Simulation summary

r²SCAN gives Ba3Au4Zn7 in C2/m a cell volume per atom of 23.0 A^3/atom.
r²SCAN gives Nb14MoGa in P4/mmm a cell volume per atom of 17.7 A^3/atom.
r2SCAN+rVV10 predicts that C12H9ClN2O4S in Cc has a cell volume per atom of 10.6 A^3/atom.
r2SCAN+rVV10 gives (ClF)(Cl2)2 in Cm a cell volume per atom of 26.0 A^3/atom.